First-principles data

Compound; System; Functional; Remark; Intrinsic-atomic-orbital (IAO) charge of O (ground state) [e]
model 2 of the SiO2/Si(111) interface; "O atom (bonded to 1 Si at 1.55 Å; 0.0 Å from the defect's centre; 0.8 Å into the amorphous SiO2 from the interface) at an O dangling bond (backed by one Si) (charge -1; 0.8 Å into the amorphous SiO2 from the interface) in a stack"; HSE06; one small model of the interface; -0.96